PBE gives Sc3In2GaN6 [C2/m, monoclinic] an electron effective mass of 0.24 m_e. PBE predicts that M'-LuTaO4 [P2/c] (+2% uniaxial strain along [010], other dimensions held) has an electron effective mass of 2.00 m_e. GFN1-xTB (tight binding) gives TiO2 [Fd-3m, cubic] (at a pressure of 3 GPa) an electron effective mass of 1.65 m_e. In experiments on TiO2 (anatase, I41/amd) at ambient pressure, the electron mass is 1 m_e (approximate). r2SCAN predicts that ZnS [P6_3mc, hexagonal] (under biaxial strain of +1.6% in the (0001) plane) has an electron effective mass of 0.19 m_e. Measurements on unstrained ZnS (phase not stated) find an electron mass of 0.28 m_e (300 K). LDA predicts that Sc2InGaN4 [Pmm2, orthorhombic] has an electron effective mass of 0.47 m_e. PBEsol predicts that Hf2ZrSi3N8 [P1, triclinic] (under biaxial strain of +1% in the (010) plane) (remark: doubtful) has an electron effective mass of 0.99 m_e. PBEsol gives an isolated sheet of WMoS3Se (remark: doubtful) an electron effective mass of 0.44 m_e. PBE gives Mg4TiN4 [P-43m, cubic] an electron effective mass of 4.54 m_e. AM05 predicts that Sr2BiNbO6 [I4/m, tetragonal] has an electron effective mass of 0.57 m_e. r2SCAN gives HfZr2S6 [P-3m1] an electron effective mass of 0.68 m_e. MS2 predicts that Ba2Sb2O5 [P2_1/c, monoclinic] has an electron effective mass of 0.56 m_e. PBEsol predicts that La2Cl3Br3 [P-6, hexagonal] (remark: doubtful) has an electron effective mass of 3.48 m_e.